DFT results

Calculations on vanadium (V, which isn't a vacancy) on B's site in BN [F-43m] (in its lowest form at each charge) with HSE06 (remark: it may have changed its form; not checked against measurements) yield a transition level above the valence band top at +1% strain under uniaxial stress along [110] in the most favourable orientation (0/-1) of 5.377 eV.